{"compound": "In2SiSeS2", "space_group": "C2/m, no. 12", "method": "r2SCAN+rVV10", "hole mass (along b) [m_e]": 0.24, "hole mass (at 8° from c) [m_e]": 0.92, "hole mass (at 8° from the normal to the bc plane) [m_e]": 4.1}
{"compound": "V2BiYO8", "space_group": "I-4m2, no. 119", "method": "r²SCAN", "hole mass (in the ab plane) [m_e]": 1.9, "hole mass (along c) [m_e]": 0.97}
{"compound": "SnSi2S6", "space_group": "C2/c", "method": "r²SCAN", "hole mass (normal to the bc plane) [m_e]": 0.77, "hole mass (along b) [m_e]": 1.1, "hole mass (along c) [m_e]": 7.4}
{"compound": "Rh2NiF12", "space_group": "P-1, no. 2", "method": "r2SCAN+U+rVV10", "hole mass (at 3° from b) [m_e]": 16, "hole mass (at 8° from [10−1]) [m_e]": 42}
{"compound": "lead(II) squarate", "space_group": "I4_1/amd, no. 141", "method": "r²SCAN", "hole mass (in the ab plane) [m_e]": 0.98, "hole mass (along c) [m_e]": 2.5}
{"compound": "SmH2I", "space_group": "R-3m, no. 166", "method": "r2SCAN+rVV10", "hole mass (in the ab plane) [m_e]": 0.28, "hole mass (along c) [m_e]": 7.5}
{"compound": "NaTlCd2O4", "space_group": "I4/mmm", "method": "r²SCAN", "hole mass (in the ab plane) [m_e]": 1.6, "hole mass (along c) [m_e]": 0.48}
{"compound": "CaMn3P4O14", "space_group": "P2_1/c, no. 14", "method": "r2SCAN+U", "hole mass (along c) [m_e]": 13, "hole mass (along b) [m_e]": 15}
{"compound": "Ag2MnSiSe4", "space_group": "I-42m", "method": "r2SCAN+rVV10", "hole mass (in the ab plane) [m_e]": 1.2, "hole mass (along c) [m_e]": 4.0}
{"compound": "CdAgRbTe2", "space_group": "I-4m2, no. 119", "method": "r2SCAN+rVV10", "hole mass (in the ab plane) [m_e]": 0.77, "hole mass (along c) [m_e]": 3.1}
{"compound": "C10H14CuN4O12", "space_group": "P-1, no. 2", "method": "r2SCAN+rVV10", "hole mass (at 4° from a) [m_e]": 17}
{"compound": "SrHF3", "space_group": "P2_1/c, no. 14", "method": "r²SCAN", "hole mass (at 4° from c) [m_e]": 9.7, "hole mass (along b) [m_e]": 28}
{"compound": "SnSr2Te2S2", "space_group": "P2_1/m, no. 11", "method": "r2SCAN+rVV10", "hole mass (along b) [m_e]": 0.26, "hole mass (at 2° from the normal to the bc plane) [m_e]": 1.1, "hole mass (at 2° from c) [m_e]": 1.2}
{"compound": "ScPdBiSe3", "space_group": "P2_1/m, no. 11", "method": "r2SCAN+rVV10", "hole mass (along b) [m_e]": 0.31, "hole mass (along a) [m_e]": 1.3, "hole mass (normal to the ab plane) [m_e]": 16}
{"compound": "V2DyK2RbO8", "space_group": "P-3m1, no. 164", "method": "r²SCAN", "hole mass (in the ab plane) [m_e]": 3.5, "hole mass (along c) [m_e]": 3.6}
{"compound": "ZnTeO4", "space_group": "Pnc2, no. 30", "method": "r²SCAN", "hole mass (along c) [m_e]": 0.65, "hole mass (along b) [m_e]": 3.8, "hole mass (along a) [m_e]": 31}
{"compound": "Na5CuO5C", "space_group": "Pmm2, no. 25", "method": "r²SCAN", "hole mass (along a) [m_e]": 6.6}
{"compound": "TiAgCsF6", "space_group": "P312, no. 149", "method": "r²SCAN", "hole mass (in the ab plane) [m_e]": 21}
{"compound": "C5H7N3O2S", "space_group": "P2_1/c, no. 14", "method": "r2SCAN+rVV10", "hole mass (at 12° from the normal to the ab plane) [m_e]": 4.8, "hole mass (along b) [m_e]": 7.4, "hole mass (at 12° from a) [m_e]": 7.5}
{"compound": "Ca3Mn2O7", "space_group": "Cmcm", "method": "r2SCAN+U", "hole mass (along c) [m_e]": 3.1, "hole mass (along b) [m_e]": 3.6, "hole mass (along a) [m_e]": 22}
{"compound": "PdAgLi2F6", "space_group": "P1, no. 1", "method": "r²SCAN", "hole mass (at 21° from [1−1−1]) [m_e]": 2.5, "hole mass (at 10° from [111]) [m_e]": 6.9, "hole mass (at 6° from [01−1]) [m_e]": 7.9}
{"compound": "Sr4N2AtBr", "space_group": "R-3m", "method": "r2SCAN+rVV10", "hole mass (in the ab plane) [m_e]": 8.3}
{"compound": "CdKAsBr6", "space_group": "P312, no. 149", "method": "r2SCAN+rVV10", "hole mass (in the ab plane) [m_e]": 13, "hole mass (along c) [m_e]": 4.2}
{"compound": "monoclinic ScKRb2F6", "method": "r²SCAN", "hole mass (along b) [m_e]": 49}